- ordered ZnS0.5Se0.5 (R3m), Bi_S defect (site 2 of 2), sublattice concentration 1/8: PET-OMat-S+D3(BJ) (machine-learned potential) energy of substitution 3.63 eV
- WMo (Pmm2), Zr substituting for W (site 3 of 4), 1 in 16: rev-vdW-DF2 (remark: doubtful: it includes the strain energy of another functional's geometry) energy of substitution -0.29 eV
- ordered Mg0.25Zn0.75O (Pm), Ni_Zn defect (site 2 of 6), sublattice concentration 1/12: PBE (remark: doubtful: it includes the strain energy of another functional's geometry) energy of substitution 2.10 eV
- InAlO3 (P1), Zr_Al defect (6-fold site), sublattice concentration 1/6: MACE-MPA-0 (machine-learned potential) energy of substitution -1.15 eV
- ordered In0.5Ga0.5P (P3m1), Mg_In defect (site 1 of 2), sublattice concentration 1/8: PBE (remark: doubtful: it includes the strain energy of another functional's geometry) energy of substitution 0.08 eV
- GaAlO3 (R3c), Ge substituting for Ga, 1 in 8: PET-OMat-S+D3(BJ) (machine-learned potential) energy of substitution 1.89 eV
- ordered GaP0.5As0.5 (R3m), S_As defect (site 2 of 2), sublattice concentration 1/8: PBEsol energy of substitution 0.20 eV
- cubic diamond (carbon), Si_C defect, sublattice concentration 1/32: MACE-MPA-0 (machine-learned potential) energy of substitution 3.85 eV
- YScInN3 (P3m1), Sn_Sc defect, sublattice concentration 1/4: SCAN (remark: doubtful: it includes the strain energy of another functional's geometry) energy of substitution 5.74 eV
- GeSi2N4 (Imma), Al_Ge defect, sublattice concentration 1/4: PET-MAD-S 1.6 (machine-learned potential) energy of substitution -2.20 eV
- Co2NiSi6 (P-3m1), Zn substituting for Ni, 1 in 4: PBEsol energy of substitution 2.77 eV
- HfZrSi2O8 (I-4), N substituting for O (site 1 of 2), 1 in 16: SevenNet-l3i5 (machine-learned potential) energy of substitution 4.94 eV
- PbGe (P3m1), Bi substituting for Pb (site 1 of 3), 1 in 12: PET-OMat-S (machine-learned potential) energy of substitution 0.29 eV
- ordered Sn0.125Si0.875 (P-43m), In_Si defect (next to 4 Si), sublattice concentration 1/28: WC (remark: doubtful: it includes the strain energy of another functional's geometry) energy of substitution 0.84 eV
- Hf3Zr3N4O6 (Cm), Si substituting for N (site 4 of 4), 1 in 8: PBE energy of substitution 6.02 eV
- ordered CdS0.4Se0.2Te0.4 (Cm), Br_Te defect (site 2 of 2), sublattice concentration 1/6: LDA (remark: doubtful: it includes the strain energy of another functional's geometry) energy of substitution -0.25 eV